The reaction Zr-O + NH3 → Zr-NH2 + H-O of one molecule with one Zr-O bond in non-crystalline Zr2Al2O7 (representative Zr–O bond of 2.17 Å, attacked Zr 8-coordinated by O, leaving O bonded to 1 Al and 2 Zr at 97° and 112° to the bond, transition state) was studied in r²SCAN+rVV10 (remark: a learned potential made the glass; other bonds change too; the attacked bond doesn't fully break), where its Bader charge of the attacked Zr equals 2.63 e, its Bader charge of the leaving O equals -1.42 e, its Bader charge of the molecule's N equals -1.46 e and its Bader charge of the transferred H equals 0.61 e.